Calculated properties

Calculations on Cl at the asymmetric 52.2° grain boundary (3 -4 0)/(2 -11 10) (Σ75) in bcc Mo (lowest arrangement found, 5.37 solute atoms per nm²) with PBEsol + Landauer transport (remark: the same calculation in r2SCAN missed its lab check on pure metals' clean boundaries; the solute changed the boundary's structure; a lower structure may exist; may not be converged) yield an increase in resistance-area product over the clean boundary of 0.477 fΩ m², a resistance-area product of 1.38 fΩ m², an electron reflection coefficient R (mean), (3 -4 0) side incidence of 63.0 %, an electron reflection coefficient R (mean), (2 -11 10) side incidence of 62.4 % and a G/A (Landauer) of 0.4533 ×10¹⁵ S/m².